DFT results

r²SCAN gives Mo5UY35LaO72 (P1) a magnetic moment of 0.00 μ_B/atom. r2SCAN+rVV10 predicts that Nb2CuF14 (C2) (remark: the magnetic order is undecided) has a magnetic moment of 0.06 μ_B/atom. r2SCAN+rVV10 predicts that HfCa2N2 (R-3m) has a magnetic moment of 0.00 μ_B/atom. GGA-PBEsol predicts that Y4GaTe3 (P2/c) has a magnetic moment of 0.00 μ_B/atom. HSE gives GaAgLi2SiS5 (P21) a magnetic moment of 0.00 μ_B/atom. r²SCAN gives CoZr2GeTe2 (P-4m2) a magnetic moment of 0.00 μ_B/atom. r²SCAN predicts that Ta4TiAlLa4TlO20 (P21) has a magnetic moment of 0.00 μ_B/atom. r2SCAN+rVV10 predicts that RhAgTe4 (Cmcm) has a magnetic moment of 0.00 μ_B/atom. r²SCAN predicts that AlLa2O4 (I4/mmm) has a magnetic moment of 0.00 μ_B/atom. r²SCAN predicts that Sr2Ca3CdO6 (Fddd) has a magnetic moment of 0.00 μ_B/atom. r²SCAN predicts that Fe3AlSi2 (P4/mmm) (remark: the magnetic order is undecided) has a magnetic moment of 0.20 μ_B/atom. r2SCAN+rVV10 gives Mg3Na6Si4Se12 (P2) a magnetic moment of 0.00 μ_B/atom.